DFT results

- SiMe3(NMe2) adsorbed on hydroxylated bixbyite Y2O3(111), with 3.1 bridging OH per nm², molecular adsorption, coverage 0.52 nm⁻²: r²SCAN+rVV10 shortest bond from adsorbate N to surface Y 2.80 Å, largest change in Si-N bond length on adsorption 0.045 Å, largest change in C-N bond length on adsorption 0.021 Å